Simulation summary

ThIrIn5 (P4/mmm)
functional: DFT-r2SCAN
mean Bader charge (Th): 1.44 e
mean Bader charge (Ir): -1.37 e
mean Bader charge (In): -0.01 e

orthorhombic AlSrY (Cmcm, orthorhombic)
functional: DFT-r2SCAN
reflectance (450 nm): 47 %
reflectance (550 nm): 53 %
reflectance (633 nm): 52 %
reflectance (650 nm): 51 %